First-principles data

r²SCAN gives Cl migration by the interstitial mechanism in C in Fd-3m (path: the lowest for long-range travel, charge -1) (remark: a change of spin could lower the barrier; this method missed its lab check) a migration volume (positive if pressure raises the barrier) of 1.3 Å³, a slope of the migration barrier with tensile biaxial strain in the (001) plane (minimum over orientations) of -243 meV/%, a slope of the migration barrier with tensile biaxial strain in the (001) plane (maximum over orientations) of 22 meV/%, a slope of the migration barrier with tensile strain under uniaxial stress along [110] (minimum over orientations) of -152 meV/% and a slope of the migration barrier with tensile strain under uniaxial stress along [110] (maximum over orientations) of 122 meV/%.
GGA-PBEsol gives interstitial nitrogen diffusion in fcc Ni (path: the lowest for long-range travel) (remark: the same calculation in RPBE missed its lab check) a migration volume (positive if pressure raises the barrier) of 1.8 Å³, a slope of the migration barrier with tensile biaxial strain in the (111) plane (minimum over orientations) of -178 meV/%, a slope of the migration barrier with tensile biaxial strain in the (111) plane (maximum over orientations) of 11 meV/% and a slope of the migration barrier with tensile strain under uniaxial stress along [100] of -7 meV/%.
HSE predicts that oxygen-vacancy-assisted migration of oxygen-site carbon in HfO2 in Pca21 (path: the lowest for long-range travel along one line, charge 0) (remark: a rival form or path lies close; not checked against measurements) has a migration volume (positive if pressure raises the barrier) of 5.6 Å³, a slope of the migration barrier with tensile biaxial strain in the (001) plane of -211 meV/% and a slope of the migration barrier with tensile strain under uniaxial stress along [100] of -91 meV/%.
HSE gives W migration by the interstitial mechanism in diamond cubic Si in Fd-3m (path: the lowest for long-range travel, charge +1) (remark: a change of spin could lower the barrier; the same calculation in r2SCAN missed its lab check) a migration volume (positive if pressure raises the barrier) of 11.5 Å³, a slope of the migration barrier with tensile biaxial strain in the (001) plane of -89 meV/%, a slope of the migration barrier with tensile strain under uniaxial stress along [110] (minimum over orientations) of -45 meV/% and a slope of the migration barrier with tensile strain under uniaxial stress along [110] (maximum over orientations) of -38 meV/%.
r²SCAN gives interstitial bromine diffusion in HfZrO4 in Pc (an ordered alloy, path: the lowest for long-range travel along one line, charge +1) (remark: a rival form or path lies close; not checked against measurements) a migration volume (positive if pressure raises the barrier) of -1.4 Å³, a slope of the migration barrier with tensile biaxial strain in the (001) plane of 121 meV/% and a slope of the migration barrier with tensile strain under uniaxial stress along [100] of 33 meV/%.
r²SCAN predicts that interstitial fluorine diffusion in fcc Al (path: the lowest for long-range travel) (remark: the same calculation in PBEsol missed its lab check) has a migration volume (positive if pressure raises the barrier) of 4.3 Å³, a slope of the migration barrier with tensile biaxial strain in the (111) plane (minimum over orientations) of -35 meV/%, a slope of the migration barrier with tensile biaxial strain in the (111) plane (maximum over orientations) of -23 meV/%, a slope of the migration barrier with tensile strain under uniaxial stress along [100] (minimum over orientations) of -14 meV/% and a slope of the migration barrier with tensile strain under uniaxial stress along [100] (maximum over orientations) of -6 meV/%.
HSE predicts that interstitial arsenic diffusion in 3C-SiC (path: the lowest for long-range travel, charge +1) (remark: a change of spin could lower the barrier; a rival form or path lies close; not checked against measurements) has a migration volume (positive if pressure raises the barrier) of -6.2 Å³, a slope of the migration barrier with tensile biaxial strain in the (001) plane (minimum over orientations) of 65 meV/%, a slope of the migration barrier with tensile biaxial strain in the (001) plane (maximum over orientations) of 170 meV/%, a slope of the migration barrier with tensile strain under uniaxial stress along [110] (minimum over orientations) of -54 meV/% and a slope of the migration barrier with tensile strain under uniaxial stress along [110] (maximum over orientations) of 175 meV/%.
HSE gives oxygen-vacancy-assisted migration of oxygen-site nitrogen in α-Al2O3 (path: the lowest for long-range travel, charge +1) (remark: a rival form or path lies close; not checked against measurements) a migration volume (positive if pressure raises the barrier) of 6.0 Å³, a slope of the migration barrier with tensile biaxial strain in the (001) plane of -261 meV/%, a slope of the migration barrier with tensile strain under uniaxial stress along [100] (minimum over orientations) of -116 meV/% and a slope of the migration barrier with tensile strain under uniaxial stress along [100] (maximum over orientations) of -48 meV/%.
RPBE gives interstitial helium diffusion in fcc Ir in Fm-3m (path: the lowest for long-range travel) (remark: the same calculation in PBEsol missed its lab check) a migration volume (positive if pressure raises the barrier) of 0.7 Å³, a slope of the migration barrier with tensile biaxial strain in the (111) plane (minimum over orientations) of -131 meV/%, a slope of the migration barrier with tensile biaxial strain in the (111) plane (maximum over orientations) of 88 meV/%, a slope of the migration barrier with tensile strain under uniaxial stress along [100] (minimum over orientations) of -16 meV/% and a slope of the migration barrier with tensile strain under uniaxial stress along [100] (maximum over orientations) of 13 meV/%.
GGA-PBEsol predicts that aluminum-vacancy-assisted migration of aluminum-site zirconium in wurtzite AlN (path: the lowest for long-range travel, charge -2) (remark: a rival form or path lies close; not checked against measurements) has a migration volume (positive if pressure raises the barrier) of 2.4 Å³, a slope of the migration barrier with tensile biaxial strain in the (001) plane of 90 meV/%, a slope of the migration barrier with tensile strain under uniaxial stress along [100] (minimum over orientations) of 17 meV/% and a slope of the migration barrier with tensile strain under uniaxial stress along [100] (maximum over orientations) of 42 meV/%.
HSE predicts that interstitial phosphorus diffusion in zinc-blende GaAs (path: the lowest for long-range travel, charge -1) (remark: the same calculation in r2SCAN missed its lab check) has a migration volume (positive if pressure raises the barrier) of 1.4 Å³, a slope of the migration barrier with tensile biaxial strain in the (001) plane (minimum over orientations) of -36 meV/%, a slope of the migration barrier with tensile biaxial strain in the (001) plane (maximum over orientations) of 50 meV/%, a slope of the migration barrier with tensile strain under uniaxial stress along [110] (minimum over orientations) of -38 meV/% and a slope of the migration barrier with tensile strain under uniaxial stress along [110] (maximum over orientations) of 87 meV/%.
HSE predicts that lanthanum-vacancy-assisted migration of lanthanum-site yttrium in hexagonal La2O3 in P-3m1 (path: the lowest for long-range travel within one plane, charge -3) (remark: a rival form or path lies close; an unconfirmed saddle; not checked against measurements) has a migration volume (positive if pressure raises the barrier) of 8.0 Å³, a slope of the migration barrier with tensile biaxial strain in the (001) plane of 51 meV/%, a slope of the migration barrier with tensile strain under uniaxial stress along [100] (minimum over orientations) of -21 meV/% and a slope of the migration barrier with tensile strain under uniaxial stress along [100] (maximum over orientations) of 23 meV/%.